According to DFT-r2SCAN, the terbium manganese silicide TbMnSi (No. 62) has a bulk modulus of 84 GPa. At the HSE06+D3 level, the bismuth scandium sulfide BiScS₃ (No. 11) (temperature: 300) shows a lattice thermal conductivity along c at 300 K by the Boltzmann equation in HSE06 of 1.82 W/(m K). According to r²SCAN+rVV10, Dy₂GeBr₂ (No. 164) has a formation energy of -1.69 eV per atom. According to DFT-HSE06, lutetium hafnate (Lu₂Hf₂O₇) (No. 12) has a lattice thermal conductivity in its best direction at 300 K by the Boltzmann equation in HSE06 of 5.84 W/(m K). According to DFT-r2SCAN, LiMgNiZnGa₂ (No. 156) has a formation energy of -0.23 eV per atom. According to r²SCAN+rVV10, BaCdBi2 (I4/mmm) has a shear modulus of 24 GPa and a Young's modulus of 58 GPa. At the DFT-HSE06 level, thulium niobate (TmNbO₄) (No. 15) (remark: 4f levels left out) shows a calculated least direct gap of 5.47 eV and a calculated band gap with spin-orbit coupling of 5.29 eV. At the DFT-r2SCAN level, SrMg₃SiN₄ (No. 8) (temperature: 300, grain: 20) shows a lattice thermal conductivity in its best direction at 300 K by the Boltzmann equation in r2SCAN of 13.65 W/(m K), a mean lattice thermal conductivity with one isotope of each element at 300 K by the Boltzmann equation in r2SCAN of 9.78 W/(m K), a share of the heat-carrying phonons' scattering that is by four-phonon collisions at 300 K by the Boltzmann equation in r2SCAN of 4.0 %, a free path beyond which half of the heat is carried at 300 K by the Boltzmann equation in r2SCAN of 47.9 nm, a lattice thermal conductivity along a at 300 K by the Boltzmann equation in r2SCAN of 6.68 W/(m K) and a lattice thermal conductivity along b at 300 K by the Boltzmann equation in r2SCAN of 13.65 W/(m K).